{"formula": "bare C54-phase TiSi2(001)", "case": "MoOCl4 adsorbed, cell footprint 1.57 nm²", "xc": "r2SCAN+rVV10", "remark": "a lower, reacted state exists; the slab has a lower form", "shortest distance from the molecule's O to the surface's Ti [Å]": 1.77, "shortest distance from the molecule's Mo to the surface's Si [Å]": 2.50, "shortest distance from the molecule's Cl to the surface's Ti [Å]": 2.35, "maximum relative elongation of the molecule's Mo–O bonds on adsorption [%]": 19, "adsorbate net charge from Bader analysis [e]": -2.09}
{"formula": "bare TiN(100) slab", "case": "RuO4 adsorbed on a full inhibitor layer of trichloro(propyl)silane (bound by Si(nPr)Cl3 → SiC3H7Cl2* + Cl*; 1.7 per nm²), cell footprint 1.78 nm²", "xc": "r2SCAN+rVV10", "remark": "its electronic state is in doubt", "shortest distance from the molecule's O to the surface's Ti [Å]": 1.73, "elevation of the precursor's Ru above the highest non-hydrogen atom of the undisturbed layer [Å]": -2.1, "adsorbate net charge from Bader analysis [e]": -1.63}